First-principles data

amorphous HfO2 slab bearing 6.7 OH per square nanometer of surface, band of the symmetric Hf-O stretch of OH bonded to two Hf (mixed with the Hf-O stretch of OH bonded to Hf; one mode per cell) at the reacting site before the step O-H* + HfCl4 → O-HfCl3* + HCl, 1.2 nm² cell / DFT-PBEsol (remark: such values missed their lab check in r2SCAN+rVV10; one small patch, and a learned potential made the glass; less sure, as it couples to atoms that were held) / harmonic wavenumber: 511 cm⁻¹
wurtzite beryllium monoxide, beryllium monovacancy complexed with a hydrogen interstitial, charge -1, Cs symmetry, local vibrational mode: the 2nd highest of 3, a bend or wag of H across its bond to O / DFT-r2SCAN (remark: may lie within the host's longitudinal optical band) / harmonic wavenumber: 1118 cm⁻¹